compound	symmetry	case	observed	method	remark	result
trigonal ordered MoS1.5Se0.5	P-3m1, No. 164	-	-	LDA	doubtful: it includes the strain energy of another functional's geometry	formation energy from the elements -0.99 eV/atom
hexagonal Ag3AsCa3P2	P-6, No. 174	-	-	PET-OMat-S (machine-learned potential)	-	Voigt–Reuss–Hill shear modulus 38.19 GPa; polycrystalline Young's modulus (Hill) 95.48 GPa; elastic stiffness constant C11 114.0 GPa; elastic stiffness constant C12 39.66 GPa; elastic stiffness constant C13 38.43 GPa; elastic stiffness constant C33 112.3 GPa
monoclinic Ag7AuInSn	Pm, No. 6	-	-	SevenNet-0 (machine-learned potential)	-	K0 73 GPa
zinc-blende GaAs	F-43m	-	density = 5.31 g/cm³ (cubic, 298 K), a = 5.653 Å (zincblende, 300 K)	PBEsol	-	crystallographic density Dx 5.292 g/cm3; average distance from each atom to its closest neighbor 2.452 angstrom; lattice parameter a 5.663 angstrom; average of the 4 shortest interatomic distances from the As site 2.452 angstrom
monoclinic ordered Hf0.75Zr0.25Se2	C2/m, No. 12	-	-	vdW-DF-cx	-	formation energy from the elements -1.26 eV/atom
orthorhombic Mo3Se4Te4W	Imm2, No. 44	+2.25% biaxial (010) strain at constant perpendicular cell length	-	PBE	-	orientationally averaged effective hole mass (harmonic average) 1.096 m_0
SrHfSb2Se2	P4mm	on the lattice of SrHfSb2Te2	-	PBEsol	-	average distance from each atom to its closest neighbor 2.904 angstrom; d_avg (Se site to first-shell neighbours) 3.380 angstrom
monoclinic NbO5Ta	P2_1/m, No. 11	-	-	r2SCAN	-	calculated minimum direct band gap 3.329 eV
MoS2	-	two-dimensional (2D) nanosheet, εyy = +1.6%, other strain components zero, y in-plane and ⊥ shortest lattice vector	-	PBE	-	electron affinity (EA) 4.43 eV
Ge2ZrNbO6	Amm2	-	-	SevenNet-l3i5 (machine-learned potential)	-	V/N 14.4 A^3/atom
MgCdGa4O8	F-43m	-	-	rSCAN	doubtful: it includes the strain energy of another functional's geometry	formation energy from the elements -2.14 eV/atom
monoclinic HfNb5	P2/m, No. 10	-	-	AM05	-	mean density of states in a window of roughly ±0.2 eV centred on EF 1.431 states/eV per atom